* Cu3Ag intermetallic (Cmmm): DFT (r2SCAN) ε1 at 633 nm -11, imaginary part of the dielectric constant at a wavelength of 633 nm 6.3
* Ca3Al3SbSi2O14 (P321): DFT (r2SCAN) energy separation between the two highest valence bands 0.00 eV
* Au3Bi intermetallic (Pmmn): DFT (r2SCAN) interband imaginary permittivity ε″ at 0.5 eV 72, interband imaginary permittivity ε″ at 0.75 eV 61, interband imaginary permittivity ε″ at 1 eV 40, interband imaginary permittivity ε″ at 1.25 eV 34, interband imaginary permittivity ε″ at 1.5 eV 28, interband imaginary permittivity ε″ at 2 eV 21
* Nb4Rh5Ir intermetallic (P-1): DFT (r2SCAN) DOS at EF with SOC 0.71 per eV per atom, spin-orbit-corrected cohesive energy E_coh 6.32 eV/atom
* Fr2Li2HfTe4 (C222): r2SCAN + spin-orbit coupling hole-band spin splitting 4 meV, valence-band linear Rashba/Dresselhaus spin-splitting coefficient 0.13 eV Å, spin splitting of the conduction band 7 meV, CB spin-splitting coefficient α 0.11 eV Å
* K4HCl2F (P2/m): r2SCAN+rVV10 mean atomic volume 24.9 Å³ per atom
* MgAg5In2 (I4/mmm): DFT (r2SCAN) plasma frequency 7.69 eV, RMS Fermi velocity 12.6 ×10⁵ m/s, λ × ρ0 10.8 ×10⁻¹⁶ Ω m², minimum plasma frequency 7.58 eV, largest principal plasma frequency 7.91 eV, ρλ along the most favorable axis 10.2 ×10⁻¹⁶ Ω m²
* La3NbO7 (lanthanum niobium oxide) (Cmcm): DFT (r2SCAN) La 5d electron count per atom (filled states) 1.1, occupied La 5d band centre relative to the VBM -2.10 eV, La 4f electron count per atom (filled states) 0.2, occupied La 4f band centre relative to the VBM -1.08 eV, Nb 4d electron count per atom (filled states) 2.5, occupied Nb 4d band centre relative to the VBM -3.41 eV
* IrPtB (iridium platinum boride) (P21/m): DFT (r2SCAN) mean atomic volume 12.8 Å³ per atom
* Sr3Mg2In7 intermetallic (R-3m): DFT (r2SCAN) mean Bader basin volume V_Bader of Sr 22.4 Å³, mean Bader basin volume V_Bader of Mg 9.4 Å³, mean Bader basin volume V_Bader of In 35.5 Å³
* SnMoO2 (P2/c): r2SCAN+U N(EF) 0.12 per eV per atom
* YScIrPd intermetallic (F-43m): DFT (r2SCAN) spectral reflectance R(λ) at 450 nm 33 %, spectral reflectance R(λ) at 550 nm 55 %, spectral reflectance R(λ) at 633 nm 63 %, spectral reflectance R(λ) at 650 nm 63 %
* LiSnO(AsO4) (C2/c): hybrid DFT (HSE06) computed VBM–CBM gap 4.13 eV
* SrSnSi (strontium tin silicide) (C2/m), 119Sn nuclear gamma resonance (NGR) spectrum: DFT (r2SCAN) δ(Sn) relative to CaSnO3 or SnO2 2.01 mm/s, quadrupole splitting (QS) at the Sn site 1.02 mm/s, main component Vzz of the EFG tensor at Sn -12.0 ×10²¹ V/m², Sn-site field-gradient asymmetry parameter 0.41
* Nb3Se4 (niobium selenide) (P63/m): DFT (r2SCAN) N(EF) 0.46 per eV per atom
* La3Au2In3 (P-62m): DFT (r2SCAN) lightness in the CIE L*a*b* color space 80, CIE 1976 a* coordinate 0.00, CIELAB b* 10, C* 10